Computed values

| compound | case | functional | remark | D_SS [MHz] | absolute value of the rhombic ZFS parameter E (spin-spin part) [MHz] |
|---|---|---|---|---|---|
| 4H-silicon carbide | Mg_{Si} defect, 4H polytype, charge +1, spin 3/2, on the quasi-cubic site of Si, about C3v symmetry | r²SCAN on HSE06 geometries | such values missed their lab check; not corrected for spin contamination; values under 150 MHz may be the supercell's | 126 | 0.00 |